Simulation summary

| compound | case | method | remark | 0 K thermochemical limit for the reaction [eV] |
|---|---|---|---|---|
| the gas-phase ion-pair formation e⁻ + MgCp(SMe) → Mg(SMe)⁺ + Cp⁻ + e⁻ | - | ωB97M-V//ωB97X-D3(BJ) | not checked against measurements | 8.80 |
| the gas-phase dissociative ionization e⁻ + ZnFI → ZnI + F⁺ + 2 e⁻ | - | PBE0-D3(BJ)//ωB97X-D3(BJ) | not checked against measurements | 22.35 |
| the gas-phase dissociative electron attachment e⁻ + TaCl4(NSi2H6) → TaCl4 + NSi2H6⁻ | - | r2SCAN-D4//ωB97X-D3(BJ) | not checked against measurements | 0.92 |
| the gas-phase dissociative electron attachment e⁻ + IrCp(cod) → Ir(cod) + Cp⁻ | cod: 1,5-cyclooctadiene | ωB97M-V//ωB97X-D3(BJ) | not checked against measurements | 3.28 |
| the gas-phase dissociative ionization e⁻ + ZrEtCl → ZrCl + C2H5⁺ + 2 e⁻ | - | ωB97M-V//ωB97X-D3(BJ) | not checked against measurements; a ground state's spin is unsure | 10.96 |
| the gas-phase dissociative ionization e⁻ + MoCpCl2 → MoCl2 + Cp⁺ + 2 e⁻ | - | r2SCAN-D4//ωB97X-D3(BJ) | not checked against measurements | 11.86 |
| process WCl5(SH)(g) + e⁻ → WCl4(SH)(g) + Cl⁺(g) + 2e⁻ | - | ωB97M-V//ωB97X-D3(BJ) | not checked against measurements | 14.56 |
| dissociation of an isolated GeCl(OH)3 molecule into Ge(OH)3 and Cl⁻ upon capture of a free electron | - | CCSD(T)//ωB97X-D3(BJ) | not checked against measurements | 0.66 |
| gas-phase dissociative electron attachment e⁻ + Co(allyl)(CO)3 → Co(allyl)(CO)2⁻ + CO | - | r2SCAN-D4//ωB97X-D3(BJ) | not checked against measurements; the double hybrid and the other functionals disagree | 0.29 |
| gas-phase dissociative electron attachment e⁻ + Zr(NMe2)2(OH)2 → Zr(NMe2)(OH)2⁻ + NMe2 | - | PBE0-D3(BJ)//ωB97X-D3(BJ) | not checked against measurements | 3.38 |
| gas-phase DEA reaction IrOF4 + e⁻ → IrF4⁻ + O | - | CCSD(T)//ωB97X-D3(BJ) | not checked against measurements; some of this molecule's thresholds have a large triples correction | -1.57 |
| gas-phase EI fragmentation CF2ICF2I + e⁻ → [CF2ICFI]⁺ + F + 2e⁻ | parent molecule: tetrafluoro-1,2-diiodoethane | ωB97M-V//ωB97X-D3(BJ) | - | 12.94 |
| reaction WCl5(NH2)(g) + e⁻ → WCl5⁺(g) + NH2(g) + 2e⁻ | - | B2GP-PLYP-D3(BJ)//ωB97X-D3(BJ) | not checked against measurements | 10.87 |
| gas-phase dissociative ionization e⁻ + AlH(iPr) → AlH⁺ + iPr + 2 e⁻ | - | ωB97M-V//ωB97X-D3(BJ) | not checked against measurements | 9.58 |
| O⁻ + TiBr⁺ ion-pair channel of gas-phase TiOBr under electron impact | - | B2GP-PLYP-D3(BJ)//ωB97X-D3(BJ) | not checked against measurements | 12.75 |
| gas-phase electron-impact dissociative ionization CuF(OH) + e⁻ → OH⁺ + CuF + 2e⁻ | - | B2GP-PLYP-D3(BJ)//ωB97X-D3(BJ) | not checked against measurements; the double hybrid and the other functionals disagree | 15.13 |
| gas-phase ion-pair formation e⁻ + SnMe3(OPh) → SnMe3⁺ + OPh⁻ + e⁻ | - | ωB97M-V//ωB97X-D3(BJ) | not checked against measurements | 7.05 |
| the gas-phase dissociative electron attachment e⁻ + OAc → CH3CO + O⁻ | parent molecule: the neutral radical of the acetato ligand | CCSD(T)//ωB97X-D3(BJ) | not checked against measurements | 2.91 |
| dissociative electron capture by gaseous SnF2(NH2)2 to form the SnF2(NH2)⁻ anion and neutral NH2 | - | r2SCAN-D4//ωB97X-D3(BJ) | not checked against measurements | -0.26 |
| process AuF3(g) + e⁻ → AuF2(g) + F⁺(g) + 2e⁻ | - | r2SCAN-D4//ωB97X-D3(BJ) | not checked against measurements | 19.36 |
| the gas-phase ion-pair formation e⁻ + Zr(OMe)4(NH3) → Zr(OMe)3(NH3)⁺ + OCH3⁻ + e⁻ | - | PBE0-D3(BJ)//ωB97X-D3(BJ) | not checked against measurements | 7.53 |
| the gas-phase dissociative ionization e⁻ + RhO3 → RhO2⁺ + O + 2 e⁻ | - | PBE0-D3(BJ)//ωB97X-D3(BJ) | not checked against measurements | 13.06 |
| gas-phase dissociative ionization e⁻ + AlCl(NHMe) → AlCl⁺ + NHMe + 2 e⁻ | - | r2SCAN-D4//ωB97X-D3(BJ) | not checked against measurements | 11.28 |
| dissociative ionization of gaseous V(O)H3 by electron impact to give rearranged V(O)H2⁺, neutral H and 2 outgoing electrons | - | ωB97M-V//ωB97X-D3(BJ) | not checked against measurements; unsure, as CCSD(T) disagrees | 9.37 |